Calculated properties

BeZnGe<sub>2</sub>As<sub>4</sub> (I-4), put: acceptor, on: cation, density: saturated, kelvin: 300, level: hse06-edges by py-sc-fermi, on r2SCAN's energies with HSE06's band edges → log10 of the free hole concentration in cm⁻³ at 300 K 19.3, electron chemical potential at 300 K measured from the top of the valence band 0.00 eV